Q: What does DFT-r2SCAN give for Ga3Y4Zn (Imm2) (remark: doubtful: it includes the strain energy of another functional's geometry)?
A: The formation energy per atom is -0.31 eV atom⁻¹.

Task: estimate the DFT-PBEsol result for CaInBr3 (Cmcm).
Answer: formation energy per atom -1.61 eV atom⁻¹

Q: What does OFR2 give for Se5SnSr4 (R-3m)?
A: The formation energy per atom is -1.83 eV atom⁻¹.

Task: estimate the PET-OMat-S (machine-learned potential) result for Al6NbNi4W (C2/m).
Answer: formation energy per atom -0.37 eV atom⁻¹

Task: estimate the PET-OMAD-S (machine-learned potential) result for GeNbW (P-62m).
Answer: formation energy per atom -0.25 eV atom⁻¹

Q: What does r²SCAN+D3(BJ) give for HfTe6TiZr (R3)?
A: The formation energy per atom is -0.95 eV atom⁻¹.

Task: estimate the r²SCAN+D3(BJ)-ATM result for LaIn2O4I (P4/mmm).
Answer: formation energy per atom -2.05 eV atom⁻¹

Q: What does DFT-HSE06 give for CuMo (P6_3/mmc)?
A: The formation energy per atom is 1.25 eV atom⁻¹.

Q: What does DFT-PBEsol give for Mg6S5Se (C2/m)?
A: The formation energy per atom is -1.45 eV atom⁻¹.

Task: estimate the DFT-HSE06 result for GeHgLi2S2Te2 (C2).
Answer: formation energy per atom -0.68 eV atom⁻¹

Task: estimate the vdW-DF3-opt2 result for Bi4Cl3IS4 (P3m1) (remark: doubtful: it includes the strain energy of another functional's geometry).
Answer: formation energy per atom -0.74 eV atom⁻¹

Task: estimate the vdW-DF2 result for CuNbTi (P4/nmm).
Answer: formation energy per atom -0.08 eV atom⁻¹

Task: estimate the optB88-vdW result for Rh3SrZn2 (P6/mmm).
Answer: formation energy per atom -0.46 eV atom⁻¹

Q: What does HSE06+D3(BJ) give for Mo3S5Se (P3m1)?
A: The formation energy per atom is -1.02 eV atom⁻¹.

Q: What does SevenNet-0 (machine-learned potential) give for Hg2SnGeAs4 (I-4)?
A: The formation energy per atom is 0.00 eV atom⁻¹.

Task: estimate the r²SCAN+rVV10 result for InPd2Zr (P6_3/mmc).
Answer: formation energy per atom -0.71 eV atom⁻¹

Task: estimate the DFT (LDA) result for InSbSn (P6_3mc).
Answer: formation energy per atom -0.01 eV atom⁻¹

Task: estimate the DFT (LDA) result for BiSb2ScTe6 (R3m).
Answer: formation energy per atom -0.42 eV atom⁻¹

Task: estimate the PET-OMat-S (machine-learned potential) result for AgCu3Al2 (P3m1).
Answer: formation energy per atom -0.03 eV atom⁻¹

Task: estimate the MACE-MPA-0 (machine-learned potential) result for S4Sc2Zr (Cmmm).
Answer: formation energy per atom -1.83 eV atom⁻¹

Task: estimate the MACE-MPA-0 (machine-learned potential) result for InSc8 (I4/mmm).
Answer: formation energy per atom -0.09 eV atom⁻¹

Q: What does GAM give for SnPb2CGe2 (I-4m2)?
A: The formation energy per atom is 0.79 eV atom⁻¹.

Task: estimate the MACE-MPA-0 (machine-learned potential) result for La2SeSn (P4/mmm).
Answer: formation energy per atom -1.38 eV atom⁻¹

Q: What does TM give for AgZrTa (Cmme) (remark: doubtful: it includes the strain energy of another functional's geometry)?
A: The formation energy per atom is 0.05 eV atom⁻¹.

Task: estimate the MACE-MPA-0 (machine-learned potential) result for AlRhTi (P6_3/mmc).
Answer: formation energy per atom -0.78 eV atom⁻¹

Q: What does PET-OMat-S (machine-learned potential) give for Cd3STe3Zn (R3m)?
A: The formation energy per atom is -0.48 eV atom⁻¹.

Q: What does DFT-r2SCAN give for Ba4CdPt4Zn3 (Imm2)?
A: The formation energy per atom is -0.71 eV atom⁻¹.

Q: What does HSE06+D3(BJ) give for FNbO2 (Cc)?
A: The formation energy per atom is -2.84 eV atom⁻¹.

Q: What does MACE-MPA-0 (machine-learned potential) give for CaN4Sr (C2)?
A: The formation energy per atom is -0.57 eV atom⁻¹.

Task: estimate the DFT-PBEsol result for As2BIn2Sb (Imm2).
Answer: formation energy per atom 0.05 eV atom⁻¹

Task: estimate the DFT (LDA) result for MgSe2Sn (R-3m).
Answer: formation energy per atom -0.87 eV atom⁻¹

Q: What does DFT-r2SCAN give for LiTe2Y (P-3m1)?
A: The formation energy per atom is -1.56 eV atom⁻¹.